[r2SCAN + SOC] Y2GeTaN5 (space group Cmc21), conduction-band electrons (remark: The undoped crystal's own electrons and holes change the coefficient by 10 μV/K or more up to 10¹⁹ per cm³ at 900 K, and the second set's often at heavier doping and lower temperature too. Those values hang on the gap, and on giving electrons and holes the same relaxation time. r2SCAN usually makes a gap too narrow. HSE06 gives these bands a gap of 1.14 eV): S (600 K, doping 1e+18 cm⁻³) = -497 μV/K, S (600 K, doping 1e+19 cm⁻³) = -310 μV/K, S (600 K, doping 1e+20 cm⁻³) = -138 μV/K